Calculated properties

4H-SiC, (Si<sub>C</sub>–O<sub>i</sub>) defect complex, 4H polytype, charge +1, spin 1/2, on the quasi-cubic site of C, about C1 symmetry, nucleus: Si with 1 O at 1.65 Å and 3 C at 1.85 to 1.86 Å, 2.79 Å from the atom with the most spin by PBEsol on HSE06 geometries (remark: this charge is never the stable one) → net spin on the atom (in its Voronoi cell) 0.024 electrons
clean Cu(111), one impact of a neutral 50 eV Ar atom, normal incidence, aim line 0.71 Å off one topmost Cu and 1.90 Å off a second topmost Cu, 0 K by RPBE on r2SCAN geometries (remark: not checked against measurements; one trajectory, not a mean) → lasting energy change (of the relaxed slab and whatever left it, at rest, over the untouched slab and the free projectile) 1.37 eV
monoclinic HfO2 (P21/c), Ba on Hf's site next to interstitial F, in its lowest form at each charge by r²SCAN (remark: not checked against measurements) → relaxation volume (charge -3, Fermi level at the valence band top) 27.3 Å³, relaxation volume (charge -3, Fermi level at the conduction band bottom) 24.7 Å³, slope of the formation energy with tensile biaxial strain in the (001) plane (charge -3, Fermi level at the valence band top) -380 meV/%, slope of the formation energy with tensile strain under uniaxial stress along [100] (charge -3, Fermi level at the valence band top) -222 meV/%
monoclinic ZrO2 (P21/c), Ca on Zr's site next to Ta on Zr's site, in its lowest form at each charge by DD-r2SCAN (remark: not checked against measurements) → lowest principal value of the elastic dipole (positive if it expands the crystal) (charge -1, Fermi level at the valence band top) 2.0 eV, middle principal value of the elastic dipole (positive if it expands the crystal) (charge -1, Fermi level at the valence band top) 3.1 eV, highest principal value of the elastic dipole (positive if it expands the crystal) (charge -1, Fermi level at the valence band top) 8.4 eV
F/a-SiO<sub>2</sub> at 4.1 F atoms nm⁻², C atom (bonded to H, C and N; one of 2 alike) of intact adsorbed 1,3-dimethylimidazol-2-ylidene, θ = 0.69 nm⁻² by PBEsol ΔSCF on r2SCAN+rVV10 geometries (remark: not checked against measurements; one small patch, and a learned potential made the glass; the surface is metastable, as it has a lower form) → core-level C 1s binding-energy shift (relative to C bonded to H, C and N in gaseous IMe) 1.05 eV
reaction H2* + Cl* → HCl* + H* on Si-terminated C54-TiSi2(111) precovered with 10.3 Cl per nm², lateral cell area: 1.36 nm² by rev-vdW-DF2 (remark: this method missed its lab check on clean surfaces' barriers; the layer has a lower arrangement that the search missed; the barrier may be far too high, as the path may not begin at the reactant's lowest pose; the surface itself rearranges; may include a further rebuilding of the surface; a lower path, on which other bonds change too, may exist) → energy of the transition state less that on the clean surface, both relative to the gas 0.94 eV
ordered Hf<sub>0.5</sub>Zr<sub>0.5</sub>O<sub>2</sub> (Pc), (N<sub>O</sub>–W<sub>Hf</sub>) defect complex, polar orthorhombic phase, Hf and Zr in alternate (001) planes, charge -1, spin 1, on the O site with 2 Hf and 2 Zr at a mean 2.19 Å, about C1 symmetry, nucleus: Zr with 7 O at 2.04 to 2.25 Å, 3.44 Å from the atom with the most spin by HSE (remark: hardly checked against measurements for such a metal; the isotropic part is numerically unsure by about 3 MHz; the isotropic part lacks core polarization) → isotropic ⁹¹Zr hyperfine coupling a -6.16 MHz
hydroxylated α-Al<sub>2</sub>O<sub>3</sub>(0001) surface with 15.3 bridging OH groups per nm², band of the Al-O stretch of OH bonded to two Al and Ru (2 modes per cell) at the reacting site after the step O-H* + Ru(EtCp)2 → O-Ru(EtCp)* + EtCpH, A<sub>cell</sub> = 1.4 nm² by r2SCAN+rVV10 (remark: such values missed their lab check in r2SCAN+rVV10; the product may have lower forms; less sure, as it couples to atoms that were held) → harmonic wavenumber of the band's lowest mode 634 cm-1, harmonic wavenumber of the band's highest mode 663 cm-1, harmonic wavenumber (as seen by a field normal to the surface) 663 cm-1, harmonic wavenumber (as seen by a field parallel to the surface) 647 cm-1
amorphous In-Ga-Zn oxide (In:Ga:Zn = 3:2:1), O atom (bonded to 2 Ga and 1 Zn; 3.33 Å from the defect) at an O vacancy (charge +2; the missing O was bonded to 1 In, 1 Ga and 1 Zn; nearest metals Ga at 2.2 Å, In at 2.5 Å, Zn at 2.6 Å, In at 3.1 Å and Ga at 3.5 Å) by LAK on r2SCAN geometries (remark: such values missed their lab check; a learned potential made the glass) → quadrupole coupling C_Q of ¹⁷O 5.96 MHz
Ni2Si (Pnma), In on Si's site by RPBE on r2SCAN geometries (remark: not checked against measurements) → solution energy (against bulk In and bulk Si) 1.84 eV
clean Ag(111), ordered monolayer of the thiol C6HF5S (R-SH → RS* + ½ H2, R = pentafluorophenyl), surface density 3.47 molecules per nm², 2 in each cell by optB88-vdW on rev-vdW-DF2 geometries (remark: not checked against measurements; noisy by about 0.05 eV) → work function of the uncoated surface 4.79 eV
reaction H2* → 2 H* on Ru/Si-terminated CsCl-type RuSi(110) precovered with 8.2 Cl per nm², lateral cell area: 0.97 nm² by rev-vdW-DF2 (remark: this method missed its lab check on clean surfaces' barriers; the layer has a lower arrangement that the search missed; the surface itself rearranges; the search may have missed a lower arrangement of the layer) → energy of the transition state relative to the gas-phase reactant 0.56 eV, energy of the transition state less that on the clean surface, both relative to the gas 0.82 eV